{"compound": "structurally rearranged NH2- and NH-functionalized amorphous Si3N4 that has adsorbed 5.2 HF molecules per square nanometer", "system": "1.16 nm² slab cell", "method": "r2SCAN+rVV10", "remark": "a rebuilt layer, which a real surface needn't reach; from a provisional projection; one patch of a glass that a learned potential made", "initial-state average ICOHP of the back bonds to N left unbroken, for surface Si that gains 1 added F neighbours [eV]": -8.15, "mean ICOHP of remaining silicon–nitrogen back bonds after the modification at surface Si attached to 1 added F [eV]": -8.43}
{"compound": "O-adsorbed TiN(100) (θ = 1.4 O/nm², initially adsorbate-free surface)", "system": "0.71 nm² slab cell", "method": "r2SCAN+rVV10", "remark": "a rebuilt layer, which a real surface needn't reach; from a provisional projection", "initial-state average ICOHP of the back bonds to N left unbroken, for surface Ti that gains 1 added O neighbours [eV]": -3.39, "mean ICOHP of remaining titanium–nitrogen back bonds after the modification at surface Ti attached to 1 added O [eV]": -2.73}
{"compound": "AlN(10-10), with one OH on each top Al and one H on each top N, after replacing 6.5 OH per nm² by F", "system": "0.93 nm² slab cell", "method": "r2SCAN+rVV10", "remark": "from a provisional projection; the starting surface has a lower form", "initial-state average ICOHP of the back bonds to N left unbroken, for surface Al that gains 1 added F neighbours [eV]": -5.43, "mean ICOHP of remaining aluminum–nitrogen back bonds after the modification at surface Al attached to 1 added F [eV]": -5.44}
{"compound": "OH/H2O-terminated GaN(0001) (3:1, one ligand on every top Ga) after HF adsorption at 5.7 nm⁻²", "system": "1.05 nm² slab cell", "method": "r2SCAN+rVV10", "remark": "a rebuilt layer, which a real surface needn't reach; from a provisional projection; the polar slab has an unscreened field; the starting surface has a lower form", "initial-state average ICOHP of the back bonds to N left unbroken, for surface Ga that gains 1 added F neighbours [eV]": -5.64, "mean ICOHP of remaining gallium–nitrogen back bonds after the modification at surface Ga attached to 1 added F [eV]": -5.74}
{"compound": "initially unpassivated cubic TaN(100) with chlorine adsorbed to an areal density of 5.2 atoms/nm²", "system": "0.77 nm² slab cell", "method": "r2SCAN+rVV10", "remark": "from a provisional projection; r2SCAN+rVV10's magnetism here may be an artefact; the starting surface has a lower form", "initial-state average ICOHP of the back bonds to N left unbroken, for surface Ta that gains 1 added Cl neighbours [eV]": -4.08, "mean ICOHP of remaining tantalum–nitrogen back bonds after the modification at surface Ta attached to 1 added Cl [eV]": -3.87}